DFT results

Crystal & Space group & System & Functional & Remark & Result \\
\hline
barium scandium tantalum oxide Ba$_3$Sc$_2$TaO$_9$ & P$\bar{3}$m1, trigonal & neutral tantalum on the scandium site, 30-atom supercell, elemental reference states & HSE06 hybrid DFT & doubtful: it includes the strain energy of another functional's geometry & E$_f$ -5.22 eV \\
intermetallic Ba$_2$PtCuZn$_6$ & R$\bar{3}$m, rhombohedral & gallium at the zinc position, 1 in every 18 substituted & r2SCAN meta-GGA & - & DOS near E$_F$ (about ±0.4 eV) 0.479 states/eV per atom \\
Sr2Rh3PtGa4 & P-4m2 & neutral Rh vacancy (5-fold site), 30-atom cell & HSEsol & - & DOS near E$_F$ (about ±0.4 eV) 0.345 states/eV per atom \\
W2NiP3 & C2/m & (100) surface, 6.1 Å film & rev-vdW-DF2 & - & DOS near E$_F$ (about ±0.2 eV) 0.803 states/eV per atom \\